First-principles data

CaLiP (space group Pnma) | r²SCAN+rVV10 | mass per unit volume 2.29 g/cm3 | E$_{hull}$ (compound itself excluded from the hull) -88 meV/atom | cohesive energy (E$_{coh}$) 3.67 eV atom⁻¹
B$_{2}$Ir$_{2}$Nb (space group Cc) | r2SCAN | mean atomic volume 12 Å^3/atom
BiRhTh (space group Pnma) | r²SCAN+rVV10 | ΔH$_{f}$ -0.8 eV atom⁻¹
chalcopyrite InAlAs2 (space group I-42d) | r²SCAN+rVV10 | mean atomic volume 25 Å^3/atom
Al$_{2}$B$_{2}$Ru$_{3}$ (space group Cmmm) | time-dependent LDA | main peak position of the TDDFT energy-loss function 24.3 eV
AsSbSn$_{2}$ (space group R$\bar{3}$m) | anisotropic Eliashberg theory in r²SCAN | anisotropic Eliashberg T$_{c}$ (r2SCAN) 1.7 K
CuF$_{2}$O$_{2}$P (space group C2/m) | r²SCAN+rVV10 | ΔH$_{f}$ -2.1 eV atom⁻¹
K2CaCu3Sb3 (space group P63/mcm) | r2SCAN | ΔH$_{f}$ -0.4 eV atom⁻¹